Calculated properties

According to DFT-r2SCAN, Sr₃Ir₄Si₄ (space group I4̄3m, cubic) has a CIE L* of 68, an a* of -2, a colour coordinate b* of 7 and a CIELAB chroma C* of 8.

At the DFT-r2SCAN level, CsAc(TeO3)2 (space group C2/c) shows a ΔEf of -1.99 eV/atom.

At the r²SCAN+rVV10 level, C₁₇H₇BrMnNO₄ (space group P1̄, triclinic) shows an average volume of nitrogen atoms by Bader partitioning of 11.8 Å³, an average volume of hydrogen atoms by Bader partitioning of 6.7 Å³, an average volume of manganese atoms by Bader partitioning of 8.0 Å³, an average volume of carbon atoms by Bader partitioning of 10.3 Å³, an average volume of oxygen atoms by Bader partitioning of 19.6 Å³ and an average volume of bromine atoms by Bader partitioning of 34.7 Å³.

At the DFT-r2SCAN level, ordered CaGa₀.₅Al₀.₅ (space group P4/mmm, tetragonal) shows a minimum Ca–Ga interatomic distance of 3.16 Å and a minimum Ca–Al interatomic distance of 3.22 Å.

At the DFT-r2SCAN level, CaNi₅Sb₃ (space group Cmcm, orthorhombic) shows a maximum ρλ over the transport axes of 28.6 ×10⁻¹⁶ Ω m².

According to r²SCAN+U+rVV10, CrF5 (space group C2/c) has a mh* along b of 9.1 m₀, an effective hole mass along a direction tilted 2° from the c axis of 9.1 m₀ and a hole effective mass mh* at 2° from the (100) normal of 22 m₀.

According to r²SCAN+rVV10, C₂₁H₁₄O₂Se (space group P1, triclinic) has a convex hull distance ΔE_hull of 212 meV atom⁻¹, a cohesive energy (E_coh) of 5.38 eV/atom and a mass density of 1.61 g cm⁻³.

At the r²SCAN+rVV10 level, C₁₂H₁₂ClCuN₄O₄S₄ (space group P1̄, triclinic) shows an average QTAIM charge of Cl of 3.29 e.

According to r²SCAN+rVV10, BaSe₂ (space group C2/m, monoclinic) has a calculated bandgap of 0.96 eV.

According to DFT-r2SCAN, La₂PdCuAs₂O₂ (space group P4̄m2, tetragonal) has a bandwidth of hyperbolic dispersion of 1.19 eV and an average interband contribution to Im(ε) in the 800–2500 nm range of 5.3.

According to DFT-r2SCAN, Zr₂Pd₂In (space group P4/mbm, tetragonal) has a magnitude of e²qQ/h at the Pd site of 146 MHz, a highest nuclear quadrupole resonance frequency of palladium of 42.5 MHz, a Vzz at the In nucleus of 9.65 ×10²¹ V/m², an EFG asymmetry (In) of 0.00, a magnitude of e²qQ/h at the In site of 180 MHz and a highest nuclear quadrupole resonance frequency of indium of 30.0 MHz.

According to DFT-r2SCAN, Sc₂MgPt₂ (space group P4/mbm, tetragonal) has an average QTAIM charge of Sc of 1.64 e, an average QTAIM charge of Mg of 1.35 e and an average QTAIM charge of Pt of -2.31 e.

According to DFT-r2SCAN, Cs₂RbKF₄ (space group P2/m, monoclinic) has a ΔEf of -2.86 eV/atom.

At the DFT-r2SCAN level, Y₂Ni₂Ge₃ (space group Cmcm, orthorhombic) shows an optical dielectric constant (real part, 633 nm) of 8.1 and an imaginary part of the dielectric function at 633 nm of 19.

According to DFT-HSE06, CeCuNTe (space group P4/nmm) has a calculated bandgap of 0.81 eV.

At the DFT-r2SCAN level, AgBi2TaO6 (space group P21/c) shows an Ag 4d electron count per atom (filled states) of 9.8, a centre of gravity of the occupied Ag 4d states with respect to the top of the valence band of -2.29 eV, a Bi 6s electron count per atom (filled states) of 1.7, a centre of gravity of the occupied Bi 6s states with respect to the top of the valence band of -8.43 eV, a Bi 6p electron count per atom (filled states) of 1.3 and a centre of gravity of the occupied Bi 6p states with respect to the top of the valence band of -4.18 eV.

According to DFT-r2SCAN, CuZnF₅ (space group C2/c, monoclinic) has a hole effective mass perpendicular to the bc plane of 0.96 m₀, a mh* along b of 4.4 m₀ and a hole effective mass along c of 12 m₀.

At the DFT-HSE06 level, antifluorite Rb₂Te shows a calculated Eg^dir of 2.94 eV, a calculated Eg^SOC of 2.51 eV and a calculated minimum direct band gap with spin-orbit coupling of 2.72 eV. When Rb2Te (phase not stated) is measured, the band gap is 3.3 eV.

According to DFT-r2SCAN, La₆Fe₉Al₄As (space group I4/mcm, tetragonal) has an average QTAIM charge of La of 0.97 e, an average QTAIM charge of Fe of -0.55 e, an average QTAIM charge of Al of 0.24 e and an average QTAIM charge of As of -1.87 e.

At the DFT-r2SCAN level, Sr₂MnPt₃Si₄ (space group P4̄m2, tetragonal) shows a d ln μ/d ln V of the magnetic moment μ of 0.54 and a hydrostatic bulk modulus of 111 GPa.

At the DFT-r2SCAN level, Pd₄PtCu₃ (space group Pmma, orthorhombic) shows an unscreened Drude ħω_p of 3.49 eV, a smallest principal value of unscreened ħω_p of 2.67 eV, a −ε′/ε″ (633 nm) of 0.60, a solar-weighted absorptance of an optically thick sample of 30 %, a visible transmittance T_vis at a film thickness of 10 nm of 23 % and a bandwidth of hyperbolic dispersion of 0.00 eV.

At the r²SCAN+rVV10 level, CuAsTeSe (space group R3m, rhombohedral) shows an energy offset between the first and second valence bands of 0.00 eV.

At the DFT-HSE06 level, CsBiPdF₆ (space group Cm, monoclinic) shows a calculated Eg^dir of 3.60 eV, a calculated Eg^SOC of 3.31 eV and a calculated minimum direct band gap with spin-orbit coupling of 3.46 eV.

At the r²SCAN+rVV10 level, C₁₂H₁₀N₂O₅Pb (space group Cc, monoclinic) shows a Vzz at the Pb nucleus of -11.8 ×10²¹ V/m² and an EFG asymmetry (Pb) of 0.33.